- HfGe2MoTe3O2F16 (C2): r2SCAN+rVV10 shear modulus 10 GPa, tensile modulus 27 GPa
- BaAgAl3 (I4mm): DFT-r2SCAN shear modulus 33 GPa, tensile modulus 83 GPa
- Li2MgNi3O8 (P6_3mc): DFT-r2SCAN shear modulus 72 GPa, tensile modulus 184 GPa
- tetragonal indium sulphide: DFT-r2SCAN shear modulus 22 GPa, tensile modulus 59 GPa